Relaxed structures from a DFT study of the reaction O-H* + Ti(OiPr)4 → O-Ti(OiPr)3* + iPrOH (first ligand exchange) on chlorinated α-Al2O3(0001), with 5.1 terminal Cl and 5.1 bridging OH per nm²

They can include metastable forms and reference structures, such as a clean host or a free molecule. Learned potentials proposed many of the starting structures, and made any amorphous part.

A slab (Al56C12Cl14H42O88Ti), relaxed in r2SCAN+rVV10 with the first 49 atoms held:
213
Lattice="12.5758 0 0 -6.2879 10.891 0 0 0 32.5" pbc="T T F"
Cl 7.958 1.451 6
Cl 3.473 2.996 6
Cl -1.035 4.543 6
Cl 7.07 6.114 6
Cl 2.557 7.667 6
Cl -1.926 9.218 6
Cl 6.163 10.778 6.001
H 1.761 1.189 7.833
H 9.84 2.75 7.829
H 5.354 4.301 7.833
H 0.86 5.86 7.831
H -3.632 7.416 7.831
H 4.453 8.972 7.831
H -0.038 10.528 7.832
Al 7.937 1.525 8.087
Al 3.446 3.079 8.087
Al -1.046 4.635 8.087
Al 7.04 6.192 8.087
Al 2.547 7.748 8.087
Al -1.944 9.303 8.087
Al 6.141 10.86 8.087
O 1.212 1.088 8.631
O 9.296 2.645 8.631
O 4.805 4.2 8.631
O 0.312 5.756 8.629
O -4.177 7.312 8.631
O 3.905 8.868 8.629
O -0.585 10.424 8.63
O 10.987 0.624 8.8
O 3.785 1.535 8.829
O 6.496 2.179 8.801
O -0.706 3.09 8.828
O 2.005 3.735 8.8
O 7.377 4.646 8.828
O -2.487 5.291 8.801
O 2.886 6.202 8.827
O 5.598 6.847 8.8
O -1.605 7.758 8.828
O 1.106 8.403 8.801
O 6.479 9.314 8.828
O -3.385 9.959 8.801
O 1.988 10.87 8.827
Al 5.338 1.126 9.641
Al 0.847 2.682 9.64
Al 8.931 4.238 9.641
Al 4.44 5.794 9.639
Al -0.051 7.349 9.64
Al -4.543 8.906 9.641
Al 3.542 10.462 9.64
Al 2.735 0.52 9.986
Al 10.819 2.076 9.985
Al 6.328 3.632 9.987
Al 1.836 5.188 9.985
Al -2.655 6.744 9.987
Al 5.429 8.299 9.985
Al 0.938 9.856 9.986
O 4.308 0.078 10.88
O 6.747 0.546 10.914
O 9.61 0.964 10.922
O -0.184 1.634 10.879
O 2.255 2.102 10.911
O 5.119 2.52 10.923
O 7.901 3.19 10.88
O 10.339 3.658 10.913
O 0.627 4.076 10.922
O 3.409 4.746 10.877
O 5.848 5.214 10.911
O 8.711 5.632 10.924
O -1.082 6.302 10.881
O 1.356 6.769 10.912
O 4.22 7.187 10.922
O 7.003 7.858 10.879
O -3.134 8.326 10.914
O -0.271 8.744 10.925
O 2.511 9.414 10.879
O 4.95 9.881 10.911
O -4.762 10.299 10.924
Al 12.562 0.003 11.735
Al 8.072 1.559 11.738
Al 3.58 3.115 11.732
Al -0.912 4.671 11.737
Al 7.172 6.227 11.735
Al 2.681 7.782 11.736
Al -1.809 9.339 11.739
Al 5.409 1.03 12.245
Al 0.916 2.586 12.242
Al 9.001 4.142 12.246
Al 4.509 5.698 12.242
Al 0.017 7.253 12.246
Al -4.472 8.808 12.245
Al 3.611 10.364 12.244
O 8.361 0.069 13.058
O 11.225 0.486 13.068
O 1.087 0.954 13.101
O 3.867 1.623 13.053
O 6.735 2.045 13.071
O 9.172 2.51 13.104
O -0.621 3.18 13.057
O 2.24 3.599 13.067
O 4.68 4.068 13.098
O 7.46 4.734 13.059
O -2.249 5.156 13.07
O 0.189 5.622 13.105
O 2.969 6.291 13.057
O 5.834 6.709 13.066
O 8.274 7.178 13.102
O -1.521 7.848 13.062
O 1.343 8.267 13.069
O 3.783 8.733 13.102
O 6.564 9.403 13.058
O -3.147 9.824 13.074
O -0.71 10.291 13.106
Al 2.658 0.514 13.995
Al 10.746 2.067 14
Al 6.251 3.626 14.001
Al 1.762 5.179 14.001
Al -2.731 6.736 14.005
Al 5.355 8.29 14
Al 0.864 9.848 14.001
Al 8.143 1.465 14.34
Al 3.647 3.019 14.327
Al -0.842 4.574 14.338
Al 7.241 6.129 14.334
Al 2.75 7.686 14.335
Al -1.739 9.244 14.343
Al -6.232 10.796 14.335
O 5.197 2.609 15.142
O 6.985 0.41 15.18
O 9.695 1.045 15.154
O 2.496 1.965 15.177
O -1.999 3.52 15.177
O 0.71 4.159 15.159
O 6.083 5.08 15.185
O 8.791 5.717 15.152
O 1.594 6.634 15.183
O 4.301 7.273 15.154
O -2.899 8.194 15.187
O -0.186 8.826 15.152
O 5.188 9.746 15.182
O -4.676 10.387 15.155
O -0.312 1.497 15.35
O 3.279 4.609 15.346
O 6.87 7.722 15.34
O 7.781 3.052 15.377
O -1.208 6.162 15.365
O 2.384 9.277 15.356
O -2.093 10.836 15.382
Al 5.552 1.078 15.897
Al 1.051 2.61 15.889
Al 9.142 4.179 15.903
Al 4.636 5.728 15.893
Al 0.152 7.285 15.901
Al -4.348 8.839 15.896
Al 3.745 10.394 15.9
H 2.738 4.504 16.148
H 6.336 7.619 16.147
H 11.72 1.391 16.15
H 7.242 2.929 16.18
H -1.743 6.047 16.171
H 1.841 9.166 16.156
H -2.664 10.736 16.164
Cl 5.652 1.302 17.975
Cl 1.054 2.637 17.979
Cl 9.229 4.326 17.984
Cl 4.567 5.793 17.981
Cl 0.136 7.386 17.988
Cl -4.432 8.867 17.979
Cl 3.727 10.469 17.988
H -1.744 9.842 19.246
H 7.249 6.052 19.411
H -0.41 4.823 19.488
C -1.863 9.696 20.33
H 7.174 3.788 20.411
H -3.768 10.714 20.379
C 7.292 5.942 20.504
O -2.446 8.427 20.51
H -0.68 2.624 20.565
H 1.619 3.896 20.627
H 5.604 4.591 20.593
C -0.364 4.761 20.585
H 0.14 8.936 20.609
H 3.911 0.87 20.712
H 1.593 5.67 20.661
H 10.416 3.58 20.772
H 5.553 7.186 20.834
H 0.004 10.696 20.78
C 6.654 4.618 20.892
O 8.654 5.916 20.873
H 7.094 8.061 20.859
C -2.797 10.765 20.873
C -1.103 3.513 21.037
C 1.092 4.769 21.019
C -0.491 9.744 20.984
O -0.993 5.917 21.102
C 6.598 7.132 21.147
Ti -2.487 6.867 21.41
H -2.945 10.617 21.945
H 6.713 4.481 21.974
H -1.024 3.398 22.121
H 1.153 4.748 22.11
H -0.593 9.629 22.066
H 6.633 7.043 22.235
O -2.59 7.243 23.174
H -0.004 7.068 23.806
H -1.4 4.943 23.952
C -2.054 6.932 24.444
H -0.671 8.59 24.423
H 9.498 5.033 24.517
C -0.653 7.509 24.566
C -2.072 5.428 24.664
H -2.707 7.411 25.187
H -0.232 7.298 25.551
H -1.744 5.18 25.675

A slab (Al56C12Cl14H42O88Ti), relaxed in r2SCAN+rVV10 with the first 49 atoms held:
213
Lattice="12.5758 0 0 -6.2879 10.891 0 0 0 32.5" pbc="T T F"
Cl 7.958 1.451 6
Cl 3.473 2.996 6
Cl -1.035 4.543 6
Cl 7.07 6.114 6
Cl 2.557 7.667 6
Cl -1.926 9.218 6
Cl 6.163 10.778 6.001
H 1.761 1.189 7.833
H 9.84 2.75 7.829
H 5.354 4.301 7.833
H 0.86 5.86 7.831
H -3.632 7.416 7.831
H 4.453 8.972 7.831
H -0.038 10.528 7.832
Al 7.937 1.525 8.087
Al 3.446 3.079 8.087
Al -1.046 4.635 8.087
Al 7.04 6.192 8.087
Al 2.547 7.748 8.087
Al -1.944 9.303 8.087
Al 6.141 10.86 8.087
O 1.212 1.088 8.631
O 9.296 2.645 8.631
O 4.805 4.2 8.631
O 0.312 5.756 8.629
O -4.177 7.312 8.631
O 3.905 8.868 8.629
O -0.585 10.424 8.63
O 10.987 0.624 8.8
O 3.785 1.535 8.829
O 6.496 2.179 8.801
O -0.706 3.09 8.828
O 2.005 3.735 8.8
O 7.377 4.646 8.828
O -2.487 5.291 8.801
O 2.886 6.202 8.827
O 5.598 6.847 8.8
O -1.605 7.758 8.828
O 1.106 8.403 8.801
O 6.479 9.314 8.828
O -3.385 9.959 8.801
O 1.988 10.87 8.827
Al 5.338 1.126 9.641
Al 0.847 2.682 9.64
Al 8.931 4.238 9.641
Al 4.44 5.794 9.639
Al -0.051 7.349 9.64
Al -4.543 8.906 9.641
Al 3.542 10.462 9.64
Al 2.735 0.52 9.987
Al 10.819 2.076 9.985
Al 6.328 3.632 9.986
Al 1.836 5.188 9.985
Al -2.655 6.744 9.986
Al 5.43 8.299 9.986
Al 0.938 9.855 9.986
O 4.308 0.078 10.88
O 6.746 0.546 10.912
O 9.61 0.964 10.922
O -0.183 1.634 10.879
O 2.255 2.102 10.911
O 5.119 2.52 10.922
O 7.901 3.19 10.879
O 10.339 3.658 10.912
O 0.627 4.076 10.922
O 3.409 4.747 10.878
O 5.848 5.214 10.911
O 8.711 5.632 10.923
O -1.082 6.302 10.88
O 1.356 6.769 10.913
O 4.219 7.187 10.923
O 7.003 7.858 10.879
O -3.134 8.326 10.914
O -0.271 8.744 10.924
O 2.511 9.413 10.879
O 4.95 9.881 10.912
O -4.762 10.299 10.924
Al 12.563 0.003 11.736
Al 8.072 1.559 11.736
Al 3.58 3.116 11.733
Al -0.912 4.671 11.736
Al 7.172 6.227 11.737
Al 2.681 7.783 11.737
Al -1.809 9.338 11.739
Al 5.408 1.03 12.244
Al 0.916 2.586 12.243
Al 9 4.142 12.245
Al 4.508 5.698 12.244
Al 0.017 7.253 12.246
Al -4.472 8.808 12.246
Al 3.612 10.364 12.244
O 8.361 0.068 13.056
O 11.225 0.488 13.069
O 1.086 0.955 13.103
O 3.867 1.623 13.054
O 6.734 2.044 13.068
O 9.173 2.51 13.102
O -0.622 3.18 13.057
O 2.24 3.6 13.067
O 4.68 4.067 13.099
O 7.46 4.735 13.059
O -2.25 5.156 13.069
O 0.189 5.622 13.104
O 2.969 6.292 13.061
O 5.833 6.71 13.068
O 8.273 7.178 13.103
O -1.521 7.849 13.061
O 1.343 8.267 13.07
O 3.782 8.733 13.103
O 6.564 9.404 13.057
O -3.147 9.824 13.073
O -0.71 10.29 13.105
Al 2.659 0.514 13.997
Al 10.744 2.068 13.999
Al 6.252 3.624 14.002
Al 1.76 5.18 14.004
Al -2.73 6.736 14.005
Al 5.355 8.291 13.999
Al 0.863 9.848 13.998
Al 8.143 1.463 14.334
Al 3.647 3.019 14.328
Al -0.844 4.575 14.335
Al 7.24 6.13 14.336
Al 2.749 7.688 14.339
Al -1.74 9.244 14.342
Al -6.23 10.798 14.337
O 5.196 2.607 15.144
O 6.986 0.409 15.175
O 9.694 1.048 15.155
O 2.493 1.966 15.175
O -2 3.521 15.177
O 0.707 4.16 15.154
O 6.082 5.081 15.186
O 8.791 5.716 15.154
O 1.591 6.638 15.189
O 4.303 7.273 15.156
O -2.899 8.193 15.185
O -0.186 8.831 15.157
O 5.189 9.745 15.179
O -4.675 10.386 15.155
O 3.277 4.609 15.347
O 6.873 7.722 15.349
O -0.305 1.495 15.365
O 7.773 3.051 15.36
O -1.211 6.164 15.358
O 2.389 9.279 15.361
O -2.096 10.837 15.377
Al 5.553 1.074 15.893
Al 1.054 2.618 15.896
Al 9.135 4.173 15.896
Al 4.634 5.727 15.893
Al 0.146 7.287 15.904
Al -4.344 8.84 15.9
Al 3.751 10.397 15.9
H 6.328 7.622 16.149
H 11.726 1.384 16.164
H 7.244 2.928 16.169
H 2.745 4.495 16.155
H -1.75 6.051 16.162
H 1.839 9.174 16.157
H -2.66 10.735 16.163
Cl 5.675 1.261 17.971
Cl 1.095 2.709 17.982
Cl 9.162 4.265 17.979
Cl 4.557 5.78 17.983
Cl 0.088 7.381 17.993
Cl -4.394 8.899 17.986
Cl 3.788 10.477 17.987
H 7.248 6.132 19.32
H -2.006 10.026 19.49
H -1.048 4.687 19.735
H 2.22 0.359 20.131
H 3.637 1.418 20.256
C 7.328 6.086 20.415
H 7.535 3.936 20.458
H 5.861 4.506 20.587
C -2.225 10.209 20.551
C 3.154 0.53 20.669
H 0.07 3.704 20.696
C -0.678 4.497 20.743
H 0.719 6.125 20.682
O 8.69 6.277 20.741
H 5.427 7.07 20.744
H 6.816 8.171 20.674
H 5.926 0.36 20.909
C 6.893 4.707 20.884
C 6.477 7.192 21.02
O -2.916 9.082 21.051
H -0.29 9.502 21.196
C -0.083 5.76 21.339
C -0.913 10.393 21.298
H -1.515 4.152 21.355
O -1.063 6.774 21.392
Ti -2.74 7.376 21.608
H 2.918 0.715 21.719
H 6.958 4.647 21.973
H 6.555 7.169 22.109
H -1.112 10.559 22.359
H 1.306 4.81 22.693
C 0.487 5.531 22.729
H 0.864 6.466 23.146
H -0.288 5.142 23.393
O -3.172 7.344 23.369
H -2.812 5.405 23.962
H 7.342 5.877 24.167
C -3.142 6.365 24.391
C 8.032 6.192 24.951
H -1.159 6.939 25.018
H 7.679 7.14 25.361
C -2.148 6.796 25.456
H 8.021 5.442 25.744
H -2.468 7.742 25.898
H -2.075 6.047 26.247

A slab (Al56C12Cl14H42O88Ti), relaxed in r2SCAN+rVV10 with the first 49 atoms held:
213
Lattice="12.5758 0 0 -6.2879 10.891 0 0 0 32.5" pbc="T T F"
Cl 7.958 1.451 6
Cl 3.473 2.996 6
Cl -1.035 4.543 6
Cl 7.07 6.114 6
Cl 2.557 7.667 6
Cl -1.926 9.218 6
Cl 6.163 10.778 6.001
H 1.761 1.189 7.833
H 9.84 2.75 7.829
H 5.354 4.301 7.833
H 0.86 5.86 7.831
H -3.632 7.416 7.831
H 4.453 8.972 7.831
H -0.038 10.528 7.832
Al 7.937 1.525 8.087
Al 3.446 3.079 8.087
Al -1.046 4.635 8.087
Al 7.04 6.192 8.087
Al 2.547 7.748 8.087
Al -1.944 9.303 8.087
Al 6.141 10.86 8.087
O 1.212 1.088 8.631
O 9.296 2.645 8.631
O 4.805 4.2 8.631
O 0.312 5.756 8.629
O -4.177 7.312 8.631
O 3.905 8.868 8.629
O -0.585 10.424 8.63
O 10.987 0.624 8.8
O 3.785 1.535 8.829
O 6.496 2.179 8.801
O -0.706 3.09 8.828
O 2.005 3.735 8.8
O 7.378 4.646 8.828
O -2.487 5.291 8.801
O 2.886 6.202 8.827
O 5.598 6.847 8.8
O -1.605 7.758 8.828
O 1.106 8.403 8.801
O 6.479 9.314 8.828
O -3.385 9.958 8.801
O 1.988 10.87 8.827
Al 5.338 1.126 9.641
Al 0.847 2.682 9.64
Al 8.931 4.238 9.641
Al 4.44 5.794 9.639
Al -0.051 7.35 9.64
Al -4.543 8.906 9.64
Al 3.542 10.462 9.64
Al 2.733 0.519 9.99
Al 10.821 2.075 9.989
Al 6.326 3.632 9.985
Al 1.836 5.188 9.983
Al -2.656 6.747 9.986
Al 5.431 8.3 9.987
Al 0.938 9.855 9.985
O 4.302 0.079 10.884
O 6.742 0.543 10.905
O 9.611 0.966 10.92
O -0.18 1.629 10.891
O 2.253 2.097 10.917
O 5.112 2.516 10.925
O 7.9 3.192 10.876
O 10.341 3.662 10.915
O 0.629 4.075 10.92
O 3.41 4.744 10.874
O 5.85 5.212 10.908
O 8.713 5.632 10.925
O -1.085 6.304 10.877
O 1.355 6.769 10.905
O 4.222 7.189 10.914
O 7.004 7.861 10.88
O -3.134 8.331 10.917
O -0.274 8.743 10.923
O 2.514 9.413 10.876
O 4.951 9.883 10.914
O -4.761 10.301 10.933
Al 8.065 1.558 11.72
Al 3.576 3.116 11.733
Al -0.906 4.674 11.731
Al 7.173 6.23 11.737
Al 2.685 7.78 11.727
Al -1.811 9.342 11.742
Al 6.275 10.886 11.757
Al 5.394 1.029 12.248
Al 8.999 4.149 12.242
Al 4.519 5.696 12.237
Al 0.014 7.263 12.237
Al 3.619 10.359 12.245
Al 0.915 2.569 12.252
Al -4.473 8.816 12.258
O 8.366 0.064 13.047
O 2.979 6.295 13.035
O 11.225 0.489 13.079
O 3.853 1.606 13.087
O 6.728 2.041 13.051
O 9.174 2.515 13.091
O -0.627 3.183 13.054
O 2.241 3.592 13.06
O 4.678 4.065 13.094
O 7.465 4.742 13.063
O -2.249 5.166 13.085
O 0.181 5.633 13.086
O 5.835 6.707 13.058
O 8.282 7.177 13.093
O -1.529 7.848 13.06
O 1.35 8.268 13.054
O 3.799 8.731 13.106
O 6.56 9.418 13.059
O -3.152 9.82 13.104
O -0.713 10.287 13.091
O 1.094 0.952 13.153
Al 10.742 2.072 13.979
Al 6.25 3.629 14
Al 1.765 5.187 13.957
Al -2.744 6.759 13.998
Al 5.382 8.289 14.022
Al 0.863 9.84 13.988
Al 2.656 0.486 14.086
Al 8.135 1.46 14.305
Al 3.631 3.016 14.328
Al -0.856 4.6 14.33
Al 7.247 6.153 14.34
Al 2.774 7.687 14.32
Al -1.75 9.25 14.341
Al -6.218 10.777 14.374
O 5.18 2.611 15.132
O 0.707 4.186 15.099
O 1.608 6.62 15.132
O -0.196 8.827 15.122
O 6.988 0.402 15.151
O 9.685 1.069 15.151
O 2.474 1.986 15.235
O -1.991 3.528 15.189
O 6.093 5.094 15.195
O 8.812 5.711 15.163
O 4.309 7.269 15.168
O 6.879 7.786 15.244
O -2.87 8.179 15.231
O 5.163 9.762 15.209
O -4.691 10.333 15.226
O 7.738 3.044 15.286
O 3.278 4.614 15.319
O 2.379 9.258 15.348
O -0.305 1.501 15.395
O -1.154 6.174 15.449
O -2.082 10.815 15.425
Al 5.556 1.074 15.854
Al 1.011 2.675 15.872
Al 9.102 4.138 15.855
Al 4.635 5.72 15.899
Al 0.213 7.317 15.866
Al 3.7 10.405 15.878
H 11.656 1.438 16.146
H 7.262 2.893 16.129
H 2.73 4.531 16.119
H 6.398 7.606 16.07
Al -4.239 8.834 16.127
H -1.806 6.138 16.167
H 1.887 9.068 16.18
H -2.507 10.504 16.289
H 2.203 0.776 17.274
H 6.51 10.136 17.421
O -3.33 9.785 17.554
Cl 7.839 7.366 17.806
Cl 0.802 7.841 17.833
Cl 5.92 1.46 17.895
Cl 0.836 3.148 17.934
Cl 8.852 3.836 17.922
Cl 4.429 5.66 17.992
Cl 3.585 10.505 17.983
C 2.155 0.038 18.076
C -5.569 10.519 18.317
H 0.153 0.502 18.643
H -1.677 4.937 18.932
O -1.92 6.938 19.068
H 6.933 9.757 19.091
H 3.799 0.921 19.157
Ti -2.657 8.555 19.206
C 2.763 0.649 19.318
H 2.201 1.553 19.549
H 0.496 10.405 19.573
C -1.683 5.689 19.724
H 0.476 5.897 19.735
O -1.319 9.546 19.796
H 8.793 5.534 20.223
H -3.596 10.875 20.179
C -0.336 5.666 20.421
C -0.148 10.083 20.398
O -3.805 8.485 20.547
H 0.862 8.182 20.58
H 5.265 1.16 20.681
C -2.811 5.391 20.695
H -0.169 4.663 20.821
H 9.836 4.358 21.039
H 6.2 8.505 21.068
C 0.575 9.023 21.205
C 5.774 0.391 21.258
H -0.319 6.373 21.251
H -2.734 6.05 21.563
H 1.479 9.454 21.639
H -5.722 10.077 21.57
H 6.681 0.828 21.679
C -4.363 8.422 21.846
C 6.815 9.013 21.812
H -0.059 8.663 22.019
H 5.129 0.081 22.082
H 8.141 7.357 22.104
H -3.384 10.186 22.599
H -2.448 8.696 22.803
H 6.341 8.9 22.789
C -3.452 9.123 22.836
H -3.841 9.019 23.85

A slab (Al56C9Cl14H34O87Ti), relaxed in r2SCAN+rVV10 with the first 49 atoms held:
201
Lattice="12.5758 0 0 -6.2879 10.891 0 0 0 32.5" pbc="T T F"
Cl 7.958 1.451 6
Cl 3.473 2.996 6
Cl -1.035 4.543 6
Cl 7.07 6.114 6
Cl 2.557 7.667 6
Cl -1.926 9.218 6
Cl 6.163 10.778 6.001
H 1.761 1.189 7.833
H 9.84 2.75 7.829
H 5.354 4.301 7.833
H 0.86 5.86 7.831
H -3.632 7.416 7.831
H 4.453 8.972 7.831
H -0.038 10.528 7.832
Al 7.937 1.525 8.087
Al 3.446 3.079 8.087
Al -1.046 4.635 8.087
Al 7.04 6.192 8.087
Al 2.547 7.748 8.087
Al -1.944 9.303 8.087
Al 6.141 10.86 8.087
O 1.212 1.088 8.631
O 9.296 2.645 8.631
O 4.805 4.2 8.631
O 0.312 5.756 8.629
O -4.177 7.312 8.631
O 3.905 8.868 8.629
O -0.585 10.424 8.63
O 10.987 0.624 8.8
O 3.785 1.535 8.829
O 6.496 2.179 8.801
O -0.706 3.09 8.828
O 2.005 3.735 8.8
O 7.377 4.646 8.828
O -2.487 5.291 8.801
O 2.886 6.202 8.827
O 5.598 6.847 8.8
O -1.605 7.758 8.828
O 1.106 8.403 8.801
O 6.479 9.314 8.828
O -3.385 9.959 8.801
O 1.988 10.87 8.827
Al 5.338 1.126 9.641
Al 0.847 2.682 9.64
Al 8.931 4.238 9.641
Al 4.44 5.794 9.639
Al -0.051 7.349 9.64
Al -4.543 8.906 9.641
Al 3.542 10.462 9.64
Al 2.737 0.521 9.987
Al 10.817 2.075 9.986
Al 6.328 3.631 9.985
Al 1.834 5.191 9.987
Al -2.657 6.744 9.979
Al 5.427 8.298 9.981
Al 0.94 9.857 9.991
O 4.317 0.075 10.888
O 6.75 0.545 10.928
O 9.604 0.96 10.932
O -0.186 1.635 10.88
O 2.25 2.108 10.909
O 5.124 2.518 10.927
O 7.9 3.183 10.884
O 10.339 3.651 10.908
O 0.622 4.074 10.921
O 3.4 4.748 10.882
O 5.839 5.21 10.899
O 8.71 5.631 10.907
O -1.084 6.311 10.877
O 1.359 6.78 10.921
O 4.214 7.185 10.922
O 7.005 7.856 10.864
O -3.128 8.327 10.91
O -0.267 8.749 10.932
O 2.502 9.418 10.896
O 4.945 9.88 10.906
O -4.757 10.303 10.913
Al 12.561 0 11.721
Al 3.578 3.113 11.731
Al -0.916 4.675 11.727
Al 7.169 6.221 11.708
Al -1.807 9.334 11.741
Al 8.073 1.561 11.755
Al 2.689 7.783 11.765
Al 0.909 2.591 12.247
Al 9.002 4.135 12.242
Al 4.489 5.697 12.242
Al 0.018 7.253 12.246
Al -4.461 8.81 12.229
Al 5.406 1.031 12.26
Al 3.609 10.37 12.252
O 3.841 1.636 13.025
O 7.453 4.727 13.025
O -2.252 5.152 13.033
O 5.827 6.706 13.038
O 6.58 9.404 13.018
O 8.354 0.083 13.107
O 11.22 0.497 13.063
O 1.097 0.953 13.096
O 6.74 2.017 13.106
O 9.175 2.509 13.122
O -0.625 3.173 13.081
O 2.227 3.614 13.085
O 4.668 4.069 13.09
O 0.192 5.613 13.068
O 2.958 6.307 13.086
O 8.285 7.184 13.073
O -1.496 7.891 13.076
O 1.321 8.269 13.112
O 3.763 8.725 13.085
O -3.137 9.833 13.059
O -0.67 10.307 13.163
Al 2.671 0.523 13.987
Al 10.744 2.068 14.044
Al 6.241 3.611 13.995
Al 1.736 5.217 14.001
Al -2.707 6.753 13.985
Al 5.345 8.269 13.951
Al 0.914 9.832 14.001
Al 3.623 3.033 14.318
Al -0.862 4.593 14.318
Al 7.248 6.122 14.283
Al -6.215 10.786 14.296
Al 8.137 1.493 14.384
Al 2.709 7.744 14.421
Al -1.734 9.287 14.359
O 5.16 2.563 15.078
O 6.089 5.068 15.128
O 8.794 5.747 15.095
O 5.192 9.708 15.057
O 9.679 1.057 15.204
O 2.466 1.989 15.193
O -2.011 3.552 15.214
O 0.694 4.188 15.169
O -1.21 6.212 15.179
O 1.537 6.643 15.218
O 4.278 7.275 15.168
O -2.901 8.235 15.187
O -4.677 10.38 15.174
O 4.152 0.031 15.288
O -0.32 1.465 15.339
O 6.844 7.698 15.271
O -0.183 8.888 15.315
O 6.982 0.434 15.386
O 7.77 3.075 15.359
O 3.313 4.618 15.417
O 2.366 9.377 15.406
Al 3.81 10.37 15.844
Al 0.994 2.621 15.859
Al 9.105 4.233 15.89
Al 4.693 5.736 15.88
Al -4.393 8.797 15.865
H -1.72 6.137 16.029
H -2.759 10.758 16.014
Al 5.473 1.18 16.118
Al 0.118 7.263 16.083
H 6.352 7.561 16.105
H 11.831 1.193 16.189
H 7.214 2.981 16.188
H 2.729 4.496 16.182
Ti 0.963 9.923 16.91
H 3.008 7.352 17.442
O -0.726 10.67 17.424
H 3.114 0.959 17.502
H 1.287 5.446 17.46
O 1.134 8.135 17.459
H -2.328 9.416 17.598
Cl 4.866 10.612 17.72
Cl 6 2.577 17.769
Cl -1.288 6.832 17.798
Cl 8.861 4.616 17.934
Cl 5.137 5.995 17.933
Cl -4.732 8.564 17.941
Cl 0.898 2.662 17.971
C 2.167 7.337 18.136
O 1.919 10.715 18.137
C -1.875 10.207 18.202
H 9.744 1.917 18.339
C 3.453 0.467 18.421
C 1.698 5.914 18.356
H 2.559 5.327 18.676
H 2.553 0.09 18.904
H 3.906 1.234 19.047
H 8.261 2.459 19.139
H 0.93 5.855 19.125
C 9.117 1.8 19.219
H 3.145 8.872 19.294
C 8.667 0.377 19.4
C 2.586 7.956 19.444
H -0.623 8.929 19.421
C -1.479 9.594 19.525
H 3.228 10.649 19.684
H -2.317 8.99 19.874
H 3.241 7.252 19.957
H 6.712 0.87 20.131
H 9.709 2.097 20.086
H 1.716 8.138 20.078
H -1.268 10.363 20.265
C 7.576 0.282 20.44
H 0.985 10.146 20.63
H 7.962 0.704 21.369
